[rev-vdW-DF2] SiF adsorbed on Si-terminated PtSi(011) (axes b < a < c) (remark: this method missed its lab check): formation energy (gas-phase references: HF, SiH4, H2) = -1.48 eV
[r2SCAN ΔSCF on r2SCAN+rVV10 geometries] pristine NiSi(010) in the Pnma setting with b as the smallest lattice parameter, surface Ni atom (bonded to 4 Si, and to Cl of the adsorbate; 0.2 Å above the adsorbate-free surface's top heavy atom) beside intact adsorbed SiH3Cl, coverage 0.89 per nm² (remark: its lab check passed, but had no case like this; the thin slab distorts; the surface is metastable, as it has a lower form; partly dissociated, with a bond stretched by over 18%; at best metastable, as a reacted form is lower): nickel 2p3/2 core-electron binding energy shift (ΔCEBE) from the same level in the substrate = -0.82 eV, Ni 2p3/2 initial-state shift vs. the substrate line = -0.77 eV, Ni 2p3/2 final-state shift vs. the substrate line = -0.05 eV
[DFT-r2SCAN] non-crystalline InGaZnO4, O atom (bonded to 2 In and 1 Zn; to 2 In, 1 Ga and 1 Zn without the defect; 2.57 Å from the defect) at an O vacancy holding one H (charge +1; as H on metal; the missing O was bonded to 1 In, 1 Ga and 2 Zn; nearest metals Ga at 1.9 Å, Zn at 2.3 Å, Zn at 2.4 Å, In at 2.5 Å and Zn at 3.2 Å) (remark: such values missed their lab check; a learned potential made the glass): C_Q (e²qQ/h) of ¹⁷O = 3.62 MHz, quadrupolar asymmetry parameter ηQ = 0.49
[r2SCAN+rVV10] Mo(C6H6)2 on the bare ruthenium (0001) surface, coverage 0.99 per nm², intact (remark: partly dissociated, with a bond stretched by over 18%; at best metastable, as a reacted form is lower in r2SCAN+rVV10): shortest Mo_ads–Ru_surf bond distance = 2.42 Å, shortest C_ads–Ru_surf bond distance = 2.14 Å, shortest H_ads–Ru_surf bond distance = 1.95 Å, maximum adsorption-induced Mo–C bond length change = 1.295 Å, maximum adsorption-induced C–H bond length change = 0.059 Å, largest Δd(C-C) on adsorption = 0.042 Å
[LAK on r2SCAN geometries] non-crystalline In–Ga–Zn oxide with [In]:[Ga]:[Zn] = 1:2:1, Zn atom (bonded to 4 O; 3.55 Å from the defect) at an O vacancy holding one H (charge +1; as H on metal; the missing O was bonded to 1 In, 1 Ga and 1 Zn; nearest metals Ga at 1.8 Å, In at 2.1 Å, Zn at 2.5 Å, Ga at 2.8 Å and Zn at 3.4 Å) (remark: such values missed their lab check; a learned potential made the glass): zinc-67 quadrupolar coupling C_Q = 29.4 MHz
[HSE06+D3(BJ)//r2SCAN+rVV10] cluster of 6 Ru atoms on the bare MgO(100) surface, lowest form found, unreacted with the surface (remark: the same calculation in r2SCAN+rVV10 missed its lab check; the program warned about an electronic state): island binding energy per atom with respect to well-separated adatoms (> 0 if bound) = 2.08 eV, cohesive energy per atom of the adsorbed cluster, including its bonding to the surface, vs. free atoms (positive = bound) = 3.38 eV, energy to split into supported clusters of 4 and 2 atoms = 3.80 eV
[DFT-PBEsol] single layer of SnS-type SnTe, at +2% strain along the armchair axis with the other axis held, in a form with no polar shift, on the polar form's lattice (remark: not checked against measurements): total energy minus that of the polar form = 0.88 meV per 4-atom cell
[RPBE at r2SCAN's lattice] 4H-SiC (space group P6_3mc), point defect Mg(Si), 4H polytype, charge -2, C3v symmetry: average distance between the defect Mg atom and 4 neighboring C atoms = 2.081 Å
[ωB97X-D3(BJ)] gaseous CBr, name: bromomethylidyne radical: energy of zero-point vibrations = 0.047 eV, harmonic frequency ωe = 756 cm⁻¹
[rev-vdW-DF2] (101)-oriented alpha-cristobalite SiO2 with 4.9 Q3 Si-OH surface sites per nm², band of the Si-O stretch of O bonded to Hf and Si (mixed with the Hf-O stretch of O bonded to Hf and Si; motion of the slab's own bonds; one mode per cell) at the reacting site before the step O-Hf(C5H5)(NMe2)2* → O-HfH(C5H5)(NMe2)* + MeN=CH2 (earlier: HfCp(NMe2)3 binds at O-H and loses NMe2 as HNMe2), 1.6 nm² cell: average length of the stretching bonds = 1.611 Å
[ωB97X-D3(BJ)] gaseous SiHClBr2⁺, doublet, cation of: dibromochlorosilane: Hirshfeld charge q(Si) = 0.43 e, Hirshfeld charge q(H) = 0.01 e, Hirshfeld charge q(Cl) = 0.05 e, Hirshfeld atomic charge of each Br = 0.26 e, net Hirshfeld spin population at the Si site = 0.01, net Hirshfeld spin population at the H site = 0.00
[one-shot HSE06 on r2SCAN+rVV10 orbitals and geometries] free-standing (-101) slab of monoclinic (P21/c) HfO2 with 8 cation layers, with 1 HF taken up on each face per 35 Å² cell (remark: not checked against measurements; sensitive to the arrangement of H; the k-mesh can miss a band edge): ionisation energy (mean of both faces) = 8.43 eV, mean of the top- and bottom-surface EAs = 2.52 eV, theoretical Eg (counting any surface states) = 5.90 eV
[DFT-r2SCAN] amorphous In-Ga-Zn oxide (In:Ga:Zn = 4:2:3), H atom (neighbours Ga at 1.68 Å (which has 4 O), In at 1.94 Å (5 O); nearest O at 2.56 and 2.64 Å) at an O vacancy holding one H (charge -1; as H on metal; the missing O was bonded to 2 In and 1 Ga; nearest metals Ga at 1.7 Å, In at 2.1 Å, Zn at 2.7 Å, In at 3.4 Å and Zn at 3.5 Å) (remark: such values missed their lab check, which had only other elements; a learned potential made the glass; it may ionize in a larger cell; metals trap two of the electrons, and in HSE06 such forms are almost never as stable as charge +1; includes a lasting rearrangement of the glass): ²H NMR quadrupolar coupling parameter C_Q = 0.069 MHz, quadrupolar asymmetry parameter ηQ = 0.17
[DFT-PBEsol] hexagonal La2O3 (space group P-3m1), P migration by the interstitial mechanism, path: the lowest for long-range travel within one plane, charge -1 (remark: not checked against measurements): minimum eigenvalue of ΔPij = Pij(saddle) − ⟨Pij(ground state)⟩, averaged over orientations, P being the elastic dipole tensor (positive for expansion) = -11.3 eV, intermediate principal component of the activation elastic dipole, saddle point minus orientation-averaged ground state (positive if it expands the crystal) = -6.1 eV, maximum eigenvalue of the elastic dipole difference P_saddle − ⟨Pgs⟩, with ⟨ ⟩ the average over orientations (positive = expansive) = 11.4 eV
[PBEsol ΔSCF on r2SCAN+rVV10 geometries] clean Mo(110), C atom (bonded to 3 H and C) of intact adsorbed EtI, coverage 0.89 per nm² (remark: its lab check passed, but had no case like this; at best metastable, as a reacted form is lower): carbon 1s electron binding energy below the Fermi level after calibration against a single experimental peak = 284.62 eV
[rev-vdW-DF2] adsorbed Al(CH3)2F on Al/Ir-terminated IrAl(110) (remark: this method missed its lab check): adsorption energy, with more negative values meaning stronger binding = -2.05 eV, formation energy referenced to solid Al and gas-phase CH4, HF and H2 = -2.15 eV